Computed values

MgCeSn (space group I4/mmm), biaxial ε$_{∥}$ = +1%, (100) plane
functional: PBEsol
calculated bandgap energy: 0.00 eV

Sr2Ir3Au (space group R-3m)
functional: SG4
calculated bandgap energy: 0.00 eV